First-principles data

Formula & Symmetry & System & Theory & Lowest zone-center optical phonon frequency (negative if imaginary) [1/cm] \\
\hline
InTe & R3m & -3% biaxial strain in the (0001) plane & r2SCAN+D3(BJ) & 34.18 \\
intermetallic MoCu₃ & No. 225 & - & DFT (r2SCAN) & 175.3 \\
As₂In₅NP₂ & No. 160 & - & DFT-PBEsol & 31.08 \\
C3H12GaN & R3m & - & PET-MAD-S 1.6+D3(BJ) (machine-learned potential) & -82.82 \\
AsBeK₂PRb₂ & No. 160 & -3% uniaxial strain along [11-20], other dimensions held & DFT-PBEsol & 39.83 \\
intermetallic Sc₂MoAl₂Ga & No. 12 & +3.6% shear strain between [010] and [100] & DFT (r2SCAN) & 129.1 \\
D03 Fe₃Si & - & -1.2% uniaxial strain along [110] & MACE-MPA-0 (machine-learned potential) & 191.7 \\
Si2STeSe2 & Cm & - & PET-MAD-S 1.6+D3(BJ) (machine-learned potential) & 49.54 \\